DFT results

orthorhombic KLiO (No. 64), under +0.75% shear between [100] and [010] by N12 → calculated band-gap energy 2.72 eV
orthorhombic B4Co4Mn3Ni (No. 38) by r2SCAN (remark: doubtful) → calculated band-gap energy 0.00 eV
Nb3Pd (Pm-3n) by HSE06 → calculated band-gap energy 0.00 eV
orthorhombic Al3Nb2Pt (No. 65) by HISS → calculated band-gap energy 0.00 eV
orthorhombic Se5Sn4Sr (No. 71) by HISS+SOC → calculated band-gap energy 0.51 eV
monoclinic Bi3SbTe6 (No. 8) by r2SCAN+D3(BJ) → calculated band-gap energy 0.47 eV
AlB2PAs2 (Imm2), +1.2% uniaxial strain along [010] by HSEsol → calculated band-gap energy 1.29 eV
trigonal InNaS2 (No. 164) by SOGGA11 → calculated band-gap energy 2.48 eV [experiment: InNaS2 (R-3m): band gap = 2.3 eV]
K2H6GeO6 (R-3), on the lattice of K2H6PbO6 by HSE06 → calculated band-gap energy 5.87 eV
Cs2SCl6 (Fm-3m) by PBEsol → calculated band-gap energy 2.29 eV
trigonal Cs4PbSb4Sn3 (No. 156), (10-10) in-plane biaxial strain of -2.4% by HSE06 → calculated band-gap energy 0.50 eV
tetragonal ZnSnSb2 (zinc tin antimonide) (No. 122), -1% [110] uniaxial strain by HSE06 → calculated band-gap energy 0.46 eV [experiment: unstrained ZnSnSb2 (chalcopyrite, I-42d): band gap = 0.4 eV]
orthorhombic In3La4Pt (No. 25), cell parameters taken from La4NiIn3 by HSE12s → calculated band-gap energy 0.00 eV
tetragonal Al3As2Sb (No. 119), (001) in-plane biaxial strain of -3% by HSE06 → calculated band-gap energy 1.50 eV
rhombohedral CHfNZr (No. 160) by HSE06 → calculated band-gap energy 0.00 eV
orthorhombic HfPt (No. 63), cell parameters taken from TiPt by HISS → calculated band-gap energy 0.00 eV